DFT results

Compound, System, Method, Remark, Initial-state chemical shift of the O 1s binding energy from its mean in the defect-free film [eV], "O 1s binding energy shift without final-state effects, relative to the same atom in the absence of the defect [eV]"
a-InGaZnO4, "O atom (bonded to 3 In and 1 Ga; 3.81 Å from the defect) at interstitial H (charge -1; as H on metal; nearest metals Zn at 1.7 Å, In at 1.9 Å, Zn at 2.4 Å, In at 3.1 Å and Ga at 3.5 Å)", r²SCAN, "not checked against measurements; a learned potential made the glass; usually not the lowest form at this charge; without the cell's charged background, about 0.2 eV higher per unit of positive charge; with the core hole its sign may differ", -0.21, -0.11
"amorphous mixed oxide of indium, gallium and zinc in the atomic proportions 2:1:1", "O atom (bonded to 1 In, 1 Ga and 2 Zn; 2.81 Å from the defect) at an O vacancy holding one H (charge +1; as H on metal; the missing O was bonded to 2 In and 2 Zn; nearest metals Zn at 2.0 Å, In at 2.2 Å, In at 2.2 Å, Zn at 2.5 Å and Zn at 3.5 Å)", r²SCAN, "not checked against measurements; a learned potential made the glass; without the cell's charged background, about 0.2 eV higher per unit of positive charge; with the core hole its sign may differ", 0.68, 0.25
"amorphous mixed oxide of indium, gallium and zinc in the atomic proportions 2:2:1", "O atom (bonded to 3 In and 1 Ga; to 2 In and 1 Ga without the defect; 3.30 Å from the defect) at interstitial H (charge -1; as H on metal; nearest metals In at 1.8 Å, In at 2.0 Å, Ga at 2.8 Å, In at 3.1 Å and Zn at 3.2 Å)", r²SCAN, "not checked against measurements; a learned potential made the glass; usually not the lowest form at this charge; without the cell's charged background, about 0.2 eV higher per unit of positive charge; with the core hole its sign may differ", 0.26, 0.03
a-Ga2O3, "O atom (bonded to 4 Ga; 3.06 Å from the defect) at an O vacancy (charge 0; the missing O was bonded to 3 Ga; nearest metals Ga at 1.3 Å, Ga at 1.8 Å, Ga at 1.9 Å, Ga at 3.2 Å and Ga at 3.4 Å)", r²SCAN, not checked against measurements; a learned potential made the glass; includes a lasting rearrangement of the glass; with the core hole its sign may differ, 0.03, -0.57
a-Ga-Zn-O (cation ratio Ga:Zn = 1:2), "O atom (bonded to 1 Ga and 2 Zn; 2.65 Å from the defect) at interstitial H (charge -1; as H on metal; nearest metals Zn at 1.7 Å, Zn at 1.7 Å, Zn at 2.6 Å, Ga at 2.6 Å and Zn at 3.4 Å)", r²SCAN, "not checked against measurements; a learned potential made the glass; usually not the lowest form at this charge; without the cell's charged background, about 0.2 eV higher per unit of positive charge; with the core hole its sign may differ", -0.57, -0.05
a-Ga-Zn-O (cation ratio Ga:Zn = 1:1), "O atom (bonded to 2 Ga and 1 Zn; 2.57 Å from the defect) at an O vacancy (charge 0; the missing O was bonded to 2 Ga and 2 Zn; nearest metals Zn at 1.7 Å, Ga at 1.8 Å, Ga at 1.8 Å, Zn at 2.6 Å and Zn at 3.1 Å)", r²SCAN, not checked against measurements; a learned potential made the glass; with the core hole its sign may differ, -0.02, 0.04
"amorphous mixed oxide of indium, gallium and zinc in the atomic proportions 4:2:3", "O atom (bonded to 3 In and 1 Zn; 3.09 Å from the defect) at interstitial H (charge -1; as H on metal; nearest metals Zn at 1.6 Å, In at 2.1 Å, In at 2.9 Å, In at 3.0 Å and In at 3.1 Å)", r²SCAN, "not checked against measurements; a learned potential made the glass; usually not the lowest form at this charge; without the cell's charged background, about 0.2 eV higher per unit of positive charge; with the core hole its sign may differ", 0.03, -0.10